RbCaSbI₆ in P312, No. 149, +1.5% isotropic strain within the (0001) plane by DFT-LDA (remark: doubtful: it relaxed to a cell whose proportions differ from the given one's by over 8%; without LO-TO splitting) -> highest zone-center phonon frequency 191 cm⁻¹
In₃Al₃P₂Sb₄ in P3m1, No. 156 by r²SCAN (remark: without LO-TO splitting) -> highest zone-center phonon frequency 416 cm⁻¹
Au₂PdInSb in P3m1, No. 156 by GGA-PBEsol (remark: without LO-TO splitting) -> highest zone-center phonon frequency 152 cm⁻¹
AlB₂P₂Sb in P3m1, No. 156, keeping the GaB₂P₂Sb lattice by r²SCAN (remark: without LO-TO splitting) -> highest zone-center phonon frequency 712 cm⁻¹
Al₂ZnGeN₄ in I4̄, No. 82 by PET-OMAD-S (machine-learned potential) (remark: without LO-TO splitting) -> highest zone-center phonon frequency 719 cm⁻¹
NaCaLuH₆ in P6̄, No. 174 by PBEsol+D3(BJ) (remark: without LO-TO splitting) -> highest zone-center phonon frequency 1267 cm⁻¹
BaCaZnBi₂ in Cmc2₁, No. 36, +1% isotropic strain within the (001) plane by vdW-DF3-opt2 (remark: without LO-TO splitting) -> highest zone-center phonon frequency 214 cm⁻¹
Ba₃Au₂Cu₂As₄ in P3̄m1, No. 164 by r²SCAN (remark: without LO-TO splitting) -> highest zone-center phonon frequency 213 cm⁻¹